First-principles data

F on the O site paired with Ge on the Al site in α-Al2O3 (charge +1, spin 1/2, about C1 symmetry, nucleus: O with 3 Al at 1.86 to 1.96 Å and 1 Ge at 1.91 Å, 1.91 Å from the atom with the most spin) was studied in HSE06 (remark: this charge is never the stable one), where its a_iso(¹⁷O) equals -105 MHz, its ¹⁷O anisotropic hfi parameter (A∥ − a)/2 equals -19.9 MHz, its site spin magnetisation (Voronoi-cell integration) equals 0.117 electrons, its net s-electron spin within the atom's projector augmented-wave sphere equals 0.012 electrons and its PAW-sphere p spin population of the atom equals 0.093 electrons.

Within DD-PBE0 on HSE06 geometries, W on the Hf site paired with Y on the Hf site in monoclinic HfO2 in No. 14 (charge 0, spin 1/2, about C1 symmetry, nucleus: O with 1 W at 1.92 Å, 1 Hf at 2.10 Å and 1 Y at 2.34 Å, 1.92 Å from the atom with the most spin) is found to have an a_iso(¹⁷O) of 0.45 MHz, a ¹⁷O anisotropic hfi parameter (A∥ − a)/2 of -7.43 MHz, an electric quadrupole interaction constant eQV_zz/h of O-17 of -3.11 MHz and a site spin magnetisation (Voronoi-cell integration) of 0.044 electrons.